DFT results

r2SCAN+rVV10 predicts that P63/mmc La(0001) on P63/mmc Mg(0001) has a work of separation of 1.65 J/m², a shortest distance across of 3.21 Å and a contact potential of -0.464 eV.
r2SCAN+rVV10 gives Pmc21 AlGaN2(100) [wurtzite (11-20)] on I-42d ZnGeP2(100) a work of separation of 1.57 J/m², a shortest distance across of 1.89 Å and an interface dipole of 0.390 eV.
r2SCAN+rVV10 predicts that Ag (111) on a ScAlN2 (110) [wurtzite (10-10)] substrate, lattice match 4 (remark: this method failed a lab check: work of separation) has a work of separation of 1.36 J/m².
r2SCAN+rVV10 predicts that Ge4As2Te7 (0001) on a ferroelectric orthorhombic HfO2 (100) substrate has a work of separation of 0.377 J/m², a shortest distance across of 3.06 Å and an interface dipole of -0.480 eV.
r2SCAN+rVV10 predicts that SnSe2 (0001) on a tetragonal BaTiO3 (100) substrate has a work of separation of 0.440 J/m² and a shortest distance across of 3.34 Å.
r2SCAN+rVV10 gives ferroelectric orthorhombic HfO2 (110) on a P2O5 (100) substrate a work of separation of 0.562 J/m², a shortest distance across of 2.24 Å and an interface dipole of 0.327 eV.
r2SCAN+rVV10 predicts that SrSe (100) on a GaAs (110) substrate has a work of separation of 0.334 J/m², a shortest distance across of 2.55 Å and an interface dipole of -0.865 eV.
r2SCAN+rVV10 gives Pt (100) on a PbSe (100) substrate (remark: this method failed a lab check: work of separation) a work of separation of 2.05 J/m².
r2SCAN+rVV10 predicts that cubic ZrO2 (110) on a NbFeSb (110) substrate has a work of separation of 1.81 J/m², a shortest distance across of 1.97 Å and an interface dipole of -1.27 eV.
r2SCAN+rVV10 gives Bi2Al4O9 (100) on a MgAl2O4 (110) substrate a work of separation of 1.31 J/m², a shortest distance across of 1.82 Å and an interface dipole of -1.28 eV.
r2SCAN+rVV10 predicts that AuSn (10-10) on an AgAlSe2 (110) substrate (remark: this method failed a lab check: work of separation) has a work of separation of 0.944 J/m².
r2SCAN+rVV10 gives Ti5Se4 (110) on an Au (100) substrate, lattice match 4 a work of separation of 1.45 J/m², a shortest distance across of 2.60 Å and a contact potential of -1.57 eV.
r2SCAN+rVV10 predicts that CuAl2 (110) on a BiSe2 (100) substrate (remark: this method failed a lab check: work of separation) has a work of separation of 1.42 J/m².
r2SCAN+rVV10 predicts that Pm-3m NiAl(110) on Pmn21 TaIrTe4(001) has a work of separation of 0.783 J/m², a shortest distance across of 2.48 Å and a contact potential of 0.354 eV.
r2SCAN+rVV10 predicts that cubic ZrO2 (110) on a SiSe2 (010) substrate has a work of separation of 0.339 J/m², a shortest distance across of 2.76 Å and an interface dipole of 0.390 eV.
r2SCAN+rVV10 predicts that LaAsTe (001) on a Ba3As2O8 (01-12) substrate has a work of separation of 1.05 J/m², a shortest distance across of 2.52 Å and an interface dipole of 1.42 eV.
r2SCAN+rVV10 predicts that Fm-3m Al(100) on Pna21 CdP2(100) (remark: this method failed a lab check: work of separation) has a work of separation of 0.873 J/m².
r2SCAN+rVV10 gives F-43m AlP(110) on Pa-3 RuS2(100) a work of separation of 1.27 J/m², a shortest distance across of 2.26 Å and an interface dipole of 0.339 eV.
r2SCAN+rVV10 gives Pm-3m YMg(100) on P63/mmc Ru(10-10), fit 2 a work of separation of 4.01 J/m², a shortest distance across of 2.54 Å and a contact potential of -1.81 eV.
r2SCAN+rVV10 gives TiN (100) on an AlNbO4 (001) substrate (remark: this method failed a lab check: work of separation) a work of separation of 1.28 J/m².
r2SCAN+rVV10 gives Bi2Te2S (0001) on a TaON (100) substrate a work of separation of 0.289 J/m², a shortest distance across of 3.04 Å and an interface dipole of -0.322 eV.
r2SCAN+rVV10 predicts that ε-GaSe (0001) on a TiO2 (101) (I4_1/amd) substrate has a work of separation of 0.246 J/m², a shortest distance across of 3.03 Å and an interface dipole of -0.0855 eV.
r2SCAN+rVV10 gives ZnGa2O4 (100) on a CuSbS2 (001) substrate a work of separation of 1.24 J/m², a shortest distance across of 2.04 Å and an interface dipole of 1.26 eV.
r2SCAN+rVV10 predicts that ThSe (100) on a cubic TaN (100) substrate has a work of separation of 1.30 J/m², a shortest distance across of 2.58 Å and a contact potential of -0.416 eV.